Computed values

[HSE06 on r2SCAN geometries] InGaZnO4 in the amorphous state, In atom (neighbours O at 2.10, 2.12, 2.15, 2.23, 2.30 and 2.32 Å; nearest metal In at 2.96 Å; 5.15 Å from the defect) at an O vacancy (charge +1; the missing O was bonded to 1 In, 1 Ga and 2 Zn; nearest metals Ga at 1.9 Å, Zn at 2.2 Å, Zn at 2.3 Å, In at 2.4 Å and Zn at 3.3 Å) (remark: a learned potential made the glass; it may ionize in a larger cell; this form is never the stable one in HSE06): net s spin on the atom (in its PAW sphere) = 0.004 electrons, net p spin on the atom (in its PAW sphere) = 0.002 electrons, net d spin on the atom (in its PAW sphere) = 0.001 electrons
[r2SCAN+rVV10] low-cristobalite SiO2(101) (single-silanol coverage: 4.9 nm⁻²), band of the skeletal bend at C bonded to two C and Si (mixed with the C-C stretch of CH bonded to two C; antisymmetric Si-O stretch of O bonded to two Si; one mode per cell) at the reacting site after the step O-H* + SiPh(OMe)3 → O-SiPh(OMe)2* + MeOH, supercell cross-section 1.6 nm² (remark: not checked against measurements; the product may have lower forms): infrared intensity (per cell, field normal to the surface) = 25 km/mol
[DFT-r2SCAN] interstitial hydrogen in amorphous gallium zinc oxide (Ga:Zn = 2:1), Zn–H configuration (1.68 Å), 2.55 Å between H and the closest O, charge state q = 0 (remark: a learned potential made the glass): Bader charge of H = -0.10 e
[DFT (LDA)] polar o-HfO2 co-doped on the cation sublattice with Lu (6.25%) and Nb (6.25%), at zero stress, one Hf28Lu2Nb2O64 SQS realization, spatially uniform switching, roles of polar and spacer layers exchanged (remark: not checked against measurements): energy of the reversed state relative to the start, with the dopants left in place = -0.9 meV per formula unit, spontaneous polarization (half the charge switched along c) = 57.1 μC/cm²
[LAK on r2SCAN geometries] amorphous In-Zn mixed oxide with a molar In-to-Zn ratio of 1:1, In atom (neighbours O at 2.06, 2.06, 2.13, 2.15 and 2.46 Å; nearest metal Zn at 2.77 Å; 2.12 Å from the defect) at an O vacancy (charge +1; the missing O was bonded to 3 In and 1 Zn; nearest metals Zn at 1.8 Å, In at 2.1 Å, In at 2.1 Å, In at 2.9 Å and In at 3.1 Å) (remark: a learned potential made the glass; it may ionize in a larger cell; this form is never the stable one in HSE06): net s spin on the atom (in its PAW sphere) = -0.003 electrons, net p spin on the atom (in its PAW sphere) = 0.002 electrons, net d spin on the atom (in its PAW sphere) = 0.007 electrons
[HSE06 on r2SCAN+rVV10 geometries] Pca2₁ HfO2 with 3.12% Ca on cation sites, compensated by vacancies on 1.56% of O sites, uniform switching with polar-spacer interchange, (001) film, ε_biax = -1%, one quasirandom Hf31CaO63 cell (remark: not checked against measurements): switching barrier = 72.8 meV per formula unit
[r2SCAN+rVV10] substitutional Nb on the W site of freestanding single-layer Janus WSSe (2H phase) (remark: depends on the cell's size; such values missed their lab check): transition level above valence band (+1/0) = -0.27 eV, transition level below conduction band (+1/0) = 2.12 eV, transition level relative to the vacuum level (+1/0) = -5.94 eV
[HSE06 ΔSCF on r2SCAN+rVV10 geometries] F/Si(100)-(2×1) (1 ML, one F per dimer atom), Al atom (in AlCl2; bonded to 2 Cl, and to 2 F of the surface) of reacted AlCl3 (split into AlCl2F (with F from the slab, on F) and Cl (on Si)), adsorption density 0.85 nm⁻² (remark: not checked against measurements; other products may be lower): core-level Al 2p3/2 binding-energy shift (relative to Al bonded to 3 Cl in gaseous AlCl3) = -1.19 eV
[r2SCAN+rVV10] Te substituting for W in free-standing monolayer 2H-WTe2 (remark: such values missed their lab check): transition level above valence band (+1/0) = 0.03 eV, transition level below conduction band (+1/0) = 1.15 eV, transition level relative to the vacuum level (+1/0) = -4.85 eV, transition level above valence band (0/-1) = 0.78 eV, transition level below conduction band (0/-1) = 0.40 eV, transition level relative to the vacuum level (0/-1) = -4.10 eV
[HSE06 on r2SCAN geometries] amorphous In-Ga-Zn oxide (In:Ga:Zn = 3:1:2), O atom (bonded to 3 In; 3.05 Å from the defect) at interstitial H (charge -1; as a hydroxyl; nearest metals Zn at 2.4 Å, Zn at 2.4 Å, Zn at 2.6 Å, In at 2.6 Å and In at 2.7 Å) (remark: such values missed their lab check; a learned potential made the glass; it may ionize in a larger cell; metals trap two of the electrons, and in HSE06 such forms are almost never as stable as charge +1): quadrupole coupling C_Q of ¹⁷O = 6.34 MHz
[r2SCAN+rVV10] polar orthorhombic (Pca21) HfO2, (011) film at +3% biaxial strain, uniform polarization reversal through the tetragonal structure (remark: the tetragonal structure is distorted): mean travel of the anions relative to the cations = 0.496 Å, effective charge of an anion over its travel = -1.89 e
[PBE0-D3(BJ)/SMD//B3LYP-D4] splitting of Ge(OH)3-OGe(OH)3 (GeO2 model cluster) at the Ge–O bond by H2O2 (its O–O bond remaining unbroken) under aqueous conditions, associative pathway, 3 additional explicit waters, etchant concentration 1 mol/L (remark: this method missed its lab check; in ωB97M-V/SMD it lies below a neighboring minimum, so is no barrier from that side): Gibbs energy of the first transition state relative to the separated reactants (Ge-O forms and H transfer, 25 °C) = 38.3 kJ/mol, Gibbs energy of the second transition state relative to the separated reactants (H transfer, 25 °C) = 42.9 kJ/mol